WTeBr9 (P2_1/m, no. 11); r2SCAN+U+rVV10; electrons per atom (filled shells, W 5d): 4.3; electrons per atom (filled shells, Te 5s): 1.9; band centre from the valence band top (filled shells, Te 5s): -11.52 eV; electrons per atom (filled shells, Te 5p): 2.9; electrons per atom (filled shells, Br 4p): 5.2; band centre from the valence band top (filled shells, Br 4p): -2.22 eV
CuMg14AlO16 (Pmmm, no. 47); r2SCAN shifted to the HSE06 gap; refractive index at long wavelengths: 1.70; electronic permittivity: 2.91; refractive index at 589 nm: 1.72; birefringence at long wavelengths: 0.015; birefringence at 589 nm: 0.019; Abbe number: 59